We ran r2SCAN on cubic AuCu2Al [F-43m] and found that its crystal density is 10.63 g/cm³, its average nearest-neighbor distance ⟨d_NN⟩ is 2.611 Å, its a-axis lattice constant is 6.031 Å and its d_min(Au–any atom) is 2.611 Å.
When monoclinic SrGeSb2O8 [C2/m] is calculated with r2SCAN, the crystal density is 5.155 g/cm³, the average nearest-neighbor distance ⟨d_NN⟩ is 1.928 Å, the a-axis lattice constant is 8.154 Å, the b is 5.660 Å, the c-axis lattice parameter is 7.436 Å and the conventional unit-cell parameter β is 93.32 degrees.
When tetragonal HfCo4Ge3 [I4/mmm] is calculated with PBEsol, the crystal density is 10.50 g/cm³, the average nearest-neighbor distance ⟨d_NN⟩ is 2.476 Å, the a-axis lattice constant is 3.984 Å, the c-axis lattice parameter is 12.60 Å and the mean bond length between the Hf site and its 14 nearest neighbours is 2.766 Å.
When tetragonal Ta2TiWCo8 [P-4m2] is calculated with r2SCAN, the crystal density is 11.69 g/cm³, the average nearest-neighbor distance ⟨d_NN⟩ is 2.491 Å, the a-axis lattice constant is 4.748 Å, the c-axis lattice parameter is 6.710 Å and the mean bond length between the Ti site and its 16 nearest neighbours is 2.820 Å.
When trigonal CsWSO6 [P312] is calculated with r2SCAN, the crystal density is 5.145 g/cm³, the average nearest-neighbor distance ⟨d_NN⟩ is 1.892 Å, the a-axis lattice constant is 4.979 Å, the c-axis lattice parameter is 6.688 Å and the mean bond length between the W site and its 6 nearest neighbours is 1.953 Å.
We ran r2SCAN on tetragonal V4MnIr5 [P4/mmm] and found that its crystal density is 14.54 g/cm³, its average nearest-neighbor distance ⟨d_NN⟩ is 2.636 Å, its a-axis lattice constant is 2.796 Å, its c-axis lattice parameter is 17.82 Å and its mean bond length between the Mn site and its 12 nearest neighbours is 2.742 Å.
We ran r2SCAN on tetragonal VRu8 [I4/mmm] and found that its crystal density is 11.71 g/cm³, its average nearest-neighbor distance ⟨d_NN⟩ is 2.661 Å, its a-axis lattice constant is 8.041 Å, its c-axis lattice parameter is 3.768 Å and its mean bond length between the Ru site and its 12 nearest neighbours is 2.674 Å.
We ran PBEsol on orthorhombic InGaAl2P4 [P222] and found that its crystal density is 4.403 g/cm³, its average nearest-neighbor distance ⟨d_NN⟩ is 2.485 Å, its a-axis lattice constant is 2.887 Å, its b is 6.850 Å, its c-axis lattice parameter is 6.913 Å and its mean bond length between the P site and its 6 nearest neighbours is 2.656 Å.
We ran r2SCAN on hexagonal Zr3C [P6322] and found that its crystal density is 6.197 g/cm³, its average nearest-neighbor distance ⟨d_NN⟩ is 2.306 Å, its a-axis lattice constant is 5.752 Å, its c-axis lattice parameter is 5.345 Å and its mean bond length between the C site and its 6 nearest neighbours is 2.306 Å.
We ran r2SCAN+D3(BJ) on trigonal SnTiPtSe6 [P-31c] and found that its crystal density is 6.463 g/cm³, its average nearest-neighbor distance ⟨d_NN⟩ is 2.549 Å, its a-axis lattice constant is 6.395 Å and its c-axis lattice parameter is 12.12 Å.
We ran r2SCAN on Ge3Sn4C3 [R3m] and found that its crystal density is 6.283 g/cm³, its average nearest-neighbor distance ⟨d_NN⟩ is 2.203 Å, its a-axis lattice constant is 3.324 Å, its c-axis lattice parameter is 60.38 Å and its mean first-shell distance ⟨R⟩ for the Sn site is 2.740 Å.
When monoclinic Ca2GaSe4 [P21/c] is calculated with PBEsol, the crystal density is 4.444 g/cm³, the average nearest-neighbor distance ⟨d_NN⟩ is 2.542 Å, the a-axis lattice constant is 12.70 Å, the b is 5.916 Å, the c-axis lattice parameter is 18.68 Å and the conventional unit-cell parameter β is 97.38 degrees.
We ran r2SCAN on rhombohedral CaBi2ZrO6 [R3] and found that its crystal density is 7.096 g/cm³, its average nearest-neighbor distance ⟨d_NN⟩ is 2.168 Å, its a-axis lattice constant is 5.930 Å, its c-axis lattice parameter is 14.88 Å and its mean bond length between the Zr site and its 3 nearest neighbours is 2.051 Å.
When tetragonal Ag9Zn [P4/m] is calculated with r2SCAN, the crystal density is 10.12 g/cm³, the average nearest-neighbor distance ⟨d_NN⟩ is 2.842 Å and the mean bond length between the Zn site and its 12 nearest neighbours is 2.862 Å.
When Ti3TaCo4Cu4 [Pmm2] is calculated with PBEsol, the crystal density is 9.107 g/cm³, the average nearest-neighbor distance ⟨d_NN⟩ is 2.519 Å, the a-axis lattice constant is 3.514 Å, the b is 3.756 Å, the c-axis lattice parameter is 11.25 Å and the mean bond length between the Cu site and its 12 nearest neighbours is 2.595 Å.
We ran r2SCAN+rVV10 on Pb2SeTe [Pmn21] and found that its crystal density is 8.065 g/cm³, its average nearest-neighbor distance ⟨d_NN⟩ is 3.065 Å, its a-axis lattice constant is 4.473 Å, its b is 12.65 Å, its c-axis lattice parameter is 4.518 Å and its mean bond length between the Pb site and its 3 nearest neighbours is 3.079 Å.